Simulation summary

ZrN (space group P63/mmc); LDA (remark: doubtful); mean Fermi velocity: 4.660 10⁵ m/s
Te (space group C2/m); MS2; mean Fermi velocity: 5.783 10⁵ m/s